Calculated properties

thermal atomic layer deposition of Rh on Rh(211) from Rh(CH$_2$CHCH$_2$)$_3$ and N$_2$H$_4$, with Rh(CH$_2$CHCH$_2$)$_3$ dosed first, doses: 10 Pa for 2 s then 100 Pa for 10 s, with 5 s purges by a mean-field microkinetic model on r²SCAN+rVV10//rev-vdW-DF2 (worse than guessing on published processes) (remark: this model missed its lab check; every site acts as a step edge in the model; the precursor already loosens a ligand as it lands; the model has no sink for the precursor's carbon, so any that stays limits growth; no sign that the precursor is stable; the slab's lower magnetic state isn't used) → atomic layer deposition window, upper temperature (scanned 50–400 °C) 400 °C
thermal atomic layer deposition of Ru on Ru(0001) from Ru$_3$(CO)$_{12}$ and O$_3$, with Ru$_3$(CO)$_{12}$ dosed first, doses: 10 Pa for 2 s then 100 Pa for 10 s, with 5 s purges by a mean-field microkinetic model on r²SCAN+rVV10//rev-vdW-DF2 (worse than guessing on published processes) (remark: this model missed its lab check; the model has no sink for the precursor's carbon, so any that stays limits growth; no sign that the precursor is stable) → atomic layer deposition window, upper temperature (scanned 50–400 °C) 125 °C